First-principles data

GGA-PBEsol gives a neutral Co-on-Ga antisite (site 3 of 3) in Fe3Co2Ga3 (R3m) (48-atom cell) (remark: doubtful) an average DOS within approximately ±0.4 eV of the Fermi level of 0.876 states/eV per atom, a spin polarization near the Fermi level of -7.06 %, a total spin moment per cell of 4.537 Bohr magnetons and a maximum atom-resolved spin moment of 2.609 Bohr magnetons. HSE gives the (001) face of SrMg2Pt (Cmcm) (12.2 Å film) an electron work function of 3.3 eV. r²SCAN predicts that Mn2CrGeS6 (R3) has an average DOS within approximately ±0.4 eV of the Fermi level of 0.306 states/eV per atom, a spin polarization near the Fermi level of 44.98 % and a maximum atom-resolved spin moment of 3.892 Bohr magnetons. r2SCAN+rVV10 predicts that a neutral vacancy on the Co sublattice in LaCoN3 (C2/m) (30-atom cell) has a calculated widest band gap in the vicinity of the Fermi level of 0.219 eV and a calculated gap between the highest occupied and lowest unoccupied levels of 0.219 eV. LDA gives the (100) surface of SrMnNiAs2 (I-4m2) (6.0 Å film) (remark: doubtful: it includes the strain energy of another functional's geometry) a surface energy of 1.4 J m⁻². r²SCAN predicts that the (001) face of TaNbGe (Pnma) (12.7 Å film) has a mean nearest-neighbor separation of 2.626 Å, a slab thickness between the outermost nuclei of 11.05 Å and a shortest nearest-neighbor distance of 2.598 Å. HSE predicts that O substituting for N (next to 3 Hf and 3 V) in HfV3Ga2N2 (P3m1) (1 in 8) has a substitution energy of -0.9 eV. GGA-PBEsol predicts that Co substituting for Ta (4-fold site) in Ta5B2P (Fmmm) (1 in 20) has a substitution energy of 0.4 eV. GGA-PBEsol gives Sn substituting for P in skutterudite IrP3 (Im-3) (1 in 24) a substitution energy of 1.9 eV. SG4 predicts that Sc4InAl (Amm2) has a calculated band-gap energy of 0.0 eV. MS0 gives a neutral vacancy on the Ta sublattice in TaVRuAl (F-43m) (32-atom cell, from the pure elements) (remark: doubtful: it includes the strain energy of another functional's geometry) a formation energy E_f of 3.7 eV. r²SCAN predicts that the (110) face of La3Cu2Zn (P4/mmm) (5.1 Å film) has a mean nearest-neighbor separation of 2.856 Å, a slab thickness between the outermost nuclei of 2.917 Å and a shortest nearest-neighbor distance of 2.813 Å. r²SCAN gives a neutral Au vacancy (site 4 of 4) in Mg2MnAu9 (P4/mmm) (24-atom cell) an average DOS within approximately ±0.4 eV of the Fermi level of 0.297 states/eV per atom, a spin polarization near the Fermi level of -9.54 %, a total spin moment per cell of 9.42 Bohr magnetons and a maximum atom-resolved spin moment of 4.513 Bohr magnetons. rVV10 predicts that a neutral vacancy on the Te sublattice (site 1 of 4) in YSb4Te7 (P-3m1) (36-atom cell, from the pure elements) has a formation energy E_f of 0.9 eV. GGA-PBEsol gives the (110) face of TiW2Mn (F-43m) (10.8 Å film) an electron work function of 4.8 eV. r2SCAN+D3(BJ) gives the (111) face of Cs2PoAt6 (Fm-3m) (13.8 Å film) an ionization energy of 5.6 eV. HSE gives the (110) face of RhCu5 (P4/mmm) (5.5 Å film) an electron work function of 4.5 eV. GGA-PBEsol gives a neutral vacancy on the Se sublattice (site 3 of 3) in Zn7Se6Te (Imm2) (28-atom cell, from the pure elements) a formation energy E_f of 3.6 eV. HSE predicts that the (001) face of SrTcO3 (C2/m) (8.2 Å film) has an electron affinity of 3.4 eV. GGA-PBEsol predicts that the (11-20) face of InGaO2 (R-3m) (7.5 Å film) has a surface energy of 1.3 J m⁻². HSE gives the (001) face of ZrPdGe (Pnma) (11.5 Å film) (remark: doubtful: it includes the strain energy of another functional's geometry) a surface energy of 2.3 J m⁻². PBEsol+DMFT gives Fe5PtPd3Ni (P4mm) a largest long-lived d-shell local moment in the paramagnetic state of 2.762 Bohr magnetons and a maximum short-time (τ = 0) d-shell moment of 2.910 Bohr magnetons. WC predicts that a (010) film of CaPb2Te3 (about 10 Å thick, with Zn for the outermost Ca) (remark: doubtful: the gap is so narrow that the bands may be crossed or inverted) has a calculated E_g (direct) of 0.226 eV. r2SCAN+D3(BJ)-ATM+SOC predicts that the (010) surface of La3Bi2Te (Immm) (9.8 Å film) (remark: doubtful: it includes the strain energy of another functional's geometry) has a surface energy of 0.6 J m⁻². GGA-PBEsol predicts that the (110) face of CaLa5 (P4/mmm) (7.7 Å film) (remark: doubtful) has an average DOS within approximately ±0.2 eV of the Fermi level of 1.421 states/eV per atom. rev-vdW-DF2 predicts that AlInGa4SeS5 (Cm) has a CBM effective mass of 0.18 m_0. r2SCAN+rVV10 gives the (10-10) surface of La3CrAl3Ge2 (P-62m) (12.4 Å film) (remark: doubtful: it includes the strain energy of another functional's geometry) a surface energy of 1.2 J m⁻². GGA-PBEsol gives the (110) face of TaPd2Cu (P4/mmm) (6.0 Å film) (remark: doubtful) an average DOS within approximately ±0.2 eV of the Fermi level of 0.523 states/eV per atom. r²SCAN gives the (100) surface of HfMoGe (Pnma) (3.5 Å film) an average DOS within approximately ±0.2 eV of the Fermi level of 0.861 states/eV per atom. vdW-DF-cx gives the (010) surface of FeCoPt2 (Cm) (4.0 Å film) (remark: doubtful: it includes the strain energy of another functional's geometry) a surface energy of 2.7 J m⁻². r2SCAN-L gives Ba2Pd4ZnAs3 (P-4m2) an average DOS within approximately ±0.4 eV of the Fermi level of 0.506 states/eV per atom. GGA-PBEsol predicts that the neutral O self-interstitial in YbCrO3 (ytterbium chromite) (Pnma) (40-atom cell) has a largest host-atom relaxation distance of 0.508 Å.